{"compound": "kotulskite (PdTe)", "space_group": "P63/mmc", "system": "Nb substituting for Pd, 1 in 16", "method": "optPBE-vdW", "remark": "doubtful: it includes the strain energy of another functional's geometry", "substitution energy [eV]": 0.5}